Computed values

| Compound | Space group | Method | Compression modulus [GPa] |
|---|---|---|---|
| AlGa7As4Sb4 | P3m1 | PET-MAD-S 1.6 (machine-learned potential) | 56 |
| Zn3SeTe2 | Imm2 | MACE-MPA-0 (machine-learned potential) | 48 |
| Ni₂Cu₃ | Immm, no. 71 | EAM (force field) | 154 |
| K₂NaSbS₄ | I4̄2m, no. 121 | r²SCAN | 20 |